Calculated properties

formula & functional & reacting Sb-N bond length in reactant 1 [Å] & Mayer bond order of the first reactant's reacting antimony–nitrogen bond & Sb partial charge in the first reactant (Hirshfeld scheme) [e] & length of the hydrogen–silicon bond that reacts in the second reactant [Å] & Mayer's bond order for the reacting hydrogen-silicon bond in the second-listed reactant \\
\hline
the gas-phase silylation Sb(N(CH3)2)3 + SiH4 → Sb(N(CH3)2)2(SiH3) + HN(CH3)2 & ωB97X-D3(BJ) & 2.01 & 0.89 & 0.45 & 1.48 & 0.96 \\